First-principles data

When B3 W2 [Imm2, no. 44] is calculated with GGA-PBEsol, the average DOS within approximately ±0.4 eV of the Fermi level is 0.268 states/eV per atom. When Zn substituting for Hg in beta-HgS [F-43m] (1 in 16) is calculated with r²SCAN, the calculated energy gap between occupied and unoccupied states is 0.000 eV. We ran r²SCAN on Hf5 Se2 Te6 [C2/m, no. 12] and found that its cell volume per atom is 28 Å³ per atom. We ran AM05 on a neutral S_P center in K1 Na2 O3 P1 S1 [Cm, no. 8] (32-atom simulation cell) and found that its total spin magnetic moment of the cell is 1 μ_B and its largest atomic spin magnetic moment is 0.511 μ_B. When C6 Si3 Ta2 Ti1 [P3m1, no. 156] is calculated with r²SCAN, the average DOS within approximately ±0.4 eV of the Fermi level is 0.289 states/eV per atom. When a Fe_Ir center (5-fold site) in Ge7 Ir5 [I4mm, no. 107] (1 of 15 replaced) is calculated with vdW-DF-cx, the average DOS within approximately ±0.4 eV of the Fermi level is 0.415 states/eV per atom. We ran vdW-DF-cx on a P_O center in Li3 Nb4 O12 Sr1 [Im-3, no. 204] (1 of 24 replaced) and found that its average DOS within approximately ±0.4 eV of the Fermi level is 0.101 states/eV per atom. When the Cr1 Ge3 Ti4(101) surface [I4/mcm, no. 140] (4.4 Å thick film) is calculated with r²SCAN, the average DOS within approximately ±0.2 eV of the Fermi level is 1.022 states/eV per atom.